orthorhombic Ta3WC4 in Amm2; DFT (PBEsol); D(E) averaged from about 0.2 eV below to about 0.2 eV above EF: 0.484 states/eV per atom; shear modulus (VRH average): 69.82 GPa; modulus of elasticity (Hill average): 191.4 GPa; Poisson's ratio νH in the Hill approximation: 0.371; longitudinal acoustic velocity (polycrystalline average): 5.336 km s⁻¹; polycrystalline transverse sound velocity: 2.417 km s⁻¹
CaF2-type nickel disilicide, uniaxially strained by +1% along [110]; DFT-LDA; D(E) averaged from about 0.2 eV below to about 0.2 eV above EF: 0.295 states/eV per atom; Fermi-surface average of vF: 6.718 10⁵ m/s
Sc3GeTe2 in Immm; HSE06 hybrid DFT; D(E) averaged from about 0.2 eV below to about 0.2 eV above EF: 0.323 states/eV per atom; shear modulus (VRH average): 44.89 GPa; modulus of elasticity (Hill average): 111.3 GPa; Poisson's ratio νH in the Hill approximation: 0.240; longitudinal acoustic velocity (polycrystalline average): 4.941 km s⁻¹; polycrystalline transverse sound velocity: 2.891 km s⁻¹
trigonal AlIn2NSb2 in P3m1; DFT-LDA; D(E) averaged from about 0.2 eV below to about 0.2 eV above EF: 0.223 states/eV per atom
MgIr2Sn2 in P-3m1; HSE06 hybrid DFT; D(E) averaged from about 0.2 eV below to about 0.2 eV above EF: 0.312 states/eV per atom; shear modulus (VRH average): 59.62 GPa; modulus of elasticity (Hill average): 157.2 GPa; elastic modulus C11: 204.2 GPa; elastic modulus C12: 97.38 GPa; elastic modulus C13: 101.6 GPa
tetragonal In2VTi3 in P4/mmm, P = 10 GPa; DFT (PBEsol); D(E) averaged from about 0.2 eV below to about 0.2 eV above EF: 0.678 states/eV per atom
hexagonal Zn2PtSi in P63/mmc; r2SCAN+SOC; D(E) averaged from about 0.2 eV below to about 0.2 eV above EF: 0.198 states/eV per atom
TiVInC in P-6m2; r2SCAN meta-GGA; D(E) averaged from about 0.2 eV below to about 0.2 eV above EF: 0.616 states/eV per atom
BaNiSnGe2 in I4mm; r2SCAN+SOC; D(E) averaged from about 0.2 eV below to about 0.2 eV above EF: 0.392 states/eV per atom
monoclinic Sc4AsSbBi2 in P2/m; rev-vdW-DF2; D(E) averaged from about 0.2 eV below to about 0.2 eV above EF: 0.206 states/eV per atom
hexagonal Ga3Cu2La in P6/mmm, ε_biax = -0.8% in the (10-10) plane; AM05; D(E) averaged from about 0.2 eV below to about 0.2 eV above EF: 0.296 states/eV per atom; strain energy: 1.566 meV per atom; average in-plane stress (tensile positive): -1.769 GPa
monoclinic ordered Sn0.375Si0.125Ge0.5 in Cm, P = 2 GPa; DFT-LDA; D(E) averaged from about 0.2 eV below to about 0.2 eV above EF: 0.072 states/eV per atom